DFT results

clean InP(110), reaction Bi (adatom) + P (top layer) → Bi (top layer) + P (adatom) (an adatom's exchange into the top layer), 1.47 nm² cell
functional: HSE06-D3(BJ)//r2SCAN+rVV10
remark: not checked against measurements
reaction energy: 0.81 eV
reaction energy (to the product, at the best site found): 0.56 eV

reaction C6H6* → cyclo[CCHCHCHCHCH]* + H* on Mo/Si-terminated tetragonal MoSi2(110)
functional: RPBE//rev-vdW-DF2
remark: not checked against measurements
reaction energy (each species adsorbed separately): 0.61 eV

HfF4(100), ligand transfer F* + HCOOH → HCOO* + HF, which hands HCOO to a top Hf atom (originally bonded to 6 F), 1.52 nm² cell
functional: rev-vdW-DF2//r2SCAN+rVV10
remark: not checked against measurements; the product has a lower form
reaction energy (from the separated reactants to the separated products): 0.19 eV
desorption energy of the gaseous product: 0.99 eV

CHCCCHCHC* dissociation into CCHCHC* and CHC* on O-precovered Rh(211) (5.6 O/nm²), lateral cell area: 1.07 nm²
functional: RPBE//rev-vdW-DF2
remark: not checked against measurements; the layer rearranges into a higher form than its reference, and a lower one may exist; the search may have missed a lower arrangement of the layer
reaction energy (each species adsorbed separately): -0.54 eV

reaction Ru(CO)5* + O* → Ru(CO)4* + CO2* on the Ru(0001) surface
functional: r2SCAN+rVV10//rev-vdW-DF2
remark: this method puts whole depositions too far uphill; a ligand is bound by another atom than usual
reaction energy (each species adsorbed separately): 1.27 eV

elementary step BH3* → BH2* + H* on the Ir(111) surface precovered by 2.5 Me-amd nm⁻², 1.61 nm² cell, Me-amd: N,N'-dimethylacetamidinate
functional: r2SCAN+rVV10//rev-vdW-DF2
remark: not checked against measurements
reaction energy (each species adsorbed separately): -0.04 eV

reaction Ru(CH3C(O)CHC(CH2)O)(acac)2* → Ru(acac)2* + CH3C(O)CHC(CH2)O* on Al/Ru-terminated RuAl(110), acac: acetylacetonate
functional: r2SCAN+rVV10//rev-vdW-DF2
remark: this method puts whole depositions too far uphill; the slab's lower magnetic state isn't used
reaction energy (each species adsorbed separately): -0.86 eV

dissociation of adsorbed SiI2CH3 into adsorbed SiICH3 and I on Si/Ti-terminated C54 TiSi2(131) (a < b < c setting)
functional: rev-vdW-DF2
remark: not checked against measurements
reaction energy (each species adsorbed separately): -0.23 eV

amorphous SiO2 with 4.1 OH per nm², reaction O-H* + O-Ga(OH)2* → (O)2Ga(OH)* + H2O (condensation; following O-H* + GaMe3 → O-GaMe2* + CH4 and then O-GaMe2* + H2O → O-GaMe(OH)* + CH4 and then O-GaMe(OH)* + H2O → O-Ga(OH)2* + CH4; the grafted Ga is bonded to one O and one OH of the surface), 1.45 nm² cell
functional: HSE06-D3(BJ)//r2SCAN+rVV10 with a ωB97M-V cluster correction
remark: not checked against measurements; one patch of a glass that a learned potential made
reaction energy (to the separated products): 0.70 eV
reaction energy (to the adsorbed products, before desorption): -0.35 eV
desorption energy of the gaseous product: 1.05 eV

(001) surface of monoclinic ZrO2, hydroxylated with 7.5 bridging OH per nm², reaction O-H* + SiH3(NiPr2) → O-SiH3* + HNiPr2 (first ligand exchange), lateral cell size 1.07 nm²
functional: rev-vdW-DF2//r2SCAN+rVV10
remark: not checked against measurements
reaction energy (from the separated reactants to the separated products, at the best site found): -0.87 eV

the reaction CH3N(CH2)CH2CH(CH3)O* → CH3NCH2CH(CH3)O* + CH2* on Al/Cu-terminated θ-CuAl2(101)
functional: rev-vdW-DF2
remark: not checked against measurements; the surface itself rearranges
reaction energy (each species adsorbed separately): -0.29 eV

Si2H6* dissociation to 2 SiH3* on Mo3Si(110) (Si-terminated) with a preadsorbed CO coverage of 3.0 nm⁻², lateral cell area: 1.35 nm²
functional: optB88-vdW//rev-vdW-DF2
remark: not checked against measurements; an adsorbate has partly split
reaction energy (each species adsorbed separately): -0.52 eV

amorphous Si2N2O terminated with 1.7 NH2, 3.4 OH and 3.4 NH groups per nm², etch step (*N)(*O)2Si(NH2) + HF(g) + HF(g) → (*N)(*O)2SiF + HF(g) + NH3(g) (HF replacing NH2, with a second HF as the proton's relay), at the Si atom initially bonded to two O (1.63, 1.64 Å) and two N (1.71, 1.72 Å), 1.71 Å bond cleaved, 1.18 nm² surface cell
functional: HSE06-D3(BJ)//r2SCAN+rVV10
remark: not checked against measurements; its edge-sharing tetrahedra may be unusually reactive; one patch of a glass that a learned potential made; one site of one small amorphous model; the surface is metastable, as it has a lower form
reaction energy (from the separated reactants to the separated products): -0.83 eV
reaction energy (from the separated reactants to the adsorbed products, before desorption): -1.91 eV
desorption energy of both gaseous products: 1.08 eV

ring ligand loss from adsorbed Ni(cyclo[CCHCHCHCH]) to give Ni* and cyclo[CCHCHCHCH]* on the Al termination of Ni2Al3(10-11)
functional: rev-vdW-DF2
remark: this method puts whole depositions too far uphill
reaction energy (each species adsorbed separately): 0.49 eV

decomposition of SiH2Cl2* to SiHCl2* + H* over silicon-terminated CoSi2(111) with preadsorbed cobalt (5.4 atoms/nm²), lateral cell area: 1.12 nm²
functional: rev-vdW-DF2
remark: not checked against measurements; an adsorbed state may be short-lived; it may split as it lands
reaction energy (each species adsorbed separately): -0.12 eV

a-Si3N4 surface at coverages of 4.3 nm⁻² for NH2 and 4.3 nm⁻² for NH, etch step (*N)2(*NH)Si(NH2) + HCl(g) → (*N)2SiCl(NH2)···*NH2 (HCl adding across the Si-N back bond (to *NH)), at the Si initially bound to N at 1.71, 1.71, 1.81 and 1.85 Å, lateral cell area 1.16 nm²
functional: rev-vdW-DF2//r2SCAN+rVV10
remark: not checked against measurements; its edge-sharing tetrahedra may be unusually reactive; one patch of a glass that a learned potential made; one site of one small amorphous model; other bonds change too; the surface is metastable, as it has a lower form
reaction energy (from the separated reactants to the product): -2.24 eV

Si0.5Ge0.5(100)-(2×1):F (one F per dimer atom), etch step (*Ge)2(*GeF)SiF + F2(g) → (*Ge)(*GeF)SiF2 + *GeF (F2 breaking the Si-Ge back bond), 1.22 nm² slab cell, reaction at the Si with starting bonds of 1.59 Å to F and 2.38, 2.38 and 2.46 Å to Ge, of which the 2.38 Å one is cleaved
functional: r2SCAN+rVV10
remark: not checked against measurements; one random arrangement of the alloy
reaction energy (from the separated reactants to the product): -6.65 eV

F-terminated Si(100)-(2×1), one F per dimer atom, etch step F(g) → F (on its neighbour Si), with the surface's Si-Si parted (the first reaction of F• near the Ge-Si back bond of (*Si)2(*SiF)GeF; Ge in place of the reacting Si atom), A = 1.18 nm² per surface cell
functional: r2SCAN+rVV10
remark: not checked against measurements
reaction energy (from the separated reactants to the product): -3.43 eV

the reaction Hf(CH3O)(MeCp)2(CH3)(NH)* → Hf(CH3O)(MeCp)2(CH3)* + NH* on Hf/N-terminated HfN(100)
functional: optB88-vdW//rev-vdW-DF2
remark: this method puts whole depositions too far uphill
reaction energy (each species adsorbed separately): 0.30 eV

fragmentation of surface-bound Al(CH3)3 into surface-bound Al(CH3)2 and CH3 on NiAl(110) with Al/Ni termination and a pre-existing Ni adlayer of 22.4 atoms nm⁻², lateral cell area: 0.94 nm²
functional: RPBE//rev-vdW-DF2
remark: this method puts whole depositions too far uphill; the surface itself rearranges; the program warned about an electronic state; the layer rearranges into a higher form than its reference, and a lower one may exist; an adsorbed state may be short-lived; the layer rearranges into a lower form than its reference
reaction energy (each species adsorbed separately): 0.06 eV

reaction COH* → CO* + H* on Si-terminated ZrSi2(021) (axes c < a < b)
functional: optB88-vdW//rev-vdW-DF2
remark: not checked against measurements
reaction energy (each species adsorbed separately): -0.93 eV

CH3NH* → CH3N* + H* step on a η2-CuAl(001) slab with Al/Cu termination, Miller indices referred to axes b < c < a
functional: optB88-vdW//rev-vdW-DF2
remark: not checked against measurements
reaction energy (each species adsorbed separately): 0.56 eV

As2Se3 with an amorphous structure, reaction Se-Se + H2O → Se-OH + H-Se of one molecule with one Se-Se bond, one selected 2.36 Å bond with a low TS, the attacked Se bonded to 1 Se and 1 As, the leaving Se bonded to 1 Se and 1 As at 99° to the bond
functional: r2SCAN on r2SCAN+rVV10 geometries
remark: the same calculation in r2SCAN+rVV10 missed its lab check on reaction energies; a learned potential made the glass
reaction energy (from the free gas and the empty glass, negative if favourable): 1.23 eV

hydroxylated hexagonal La2O3(0001), with 10.0 OH per nm², reaction O-H* + O-AlMe2* → (O)2AlMe* + CH4 (later ligand exchange; following O-H* + AlMe3 → O-AlMe2* + CH4; the grafted Al is bonded to one O and one OH of the surface), 1.20 nm² cell
functional: r2SCAN+rVV10
remark: not checked against measurements; may be largely strain; other bonds change too
reaction energy (to the separated products): 0.04 eV
reaction energy (to the adsorbed products, before desorption): -0.18 eV
desorption energy of the gaseous product: 0.22 eV